First-principles data

formula; functional; result
Si-terminated tetragonal MoSi2(112) surface with one Si atom at 2.5 Å depth replaced by Mo; rev-vdW-DF2; "height of Mo above the clean surface's top atoms -2.35 Å; displacement of Mo from the lattice site 0.37 Å; distance from Mo to the nearest Mo 2.53 Å; distance from Mo to the nearest Si 2.53 Å; Bader charge of Mo 0.31 e; largest displacement of a host atom 0.41 Å"
Mo_Ta in the outermost atomic layer of Ta(110); rev-vdW-DF2; "height of Mo above the clean surface's top atoms -0.09 Å; displacement of Mo from the lattice site 0.09 Å; distance from Mo to the nearest Ta 2.69 Å; Bader charge of Mo -0.54 e; largest displacement of a host atom 0.07 Å"